Calculated properties

PBEsol gives substitutional cadmium in copper (Cu) (1-in-27 replacement) (remark: doubtful) an electronic density of states near the Fermi level (within about 0.4 eV) of 0.278 states/eV per atom.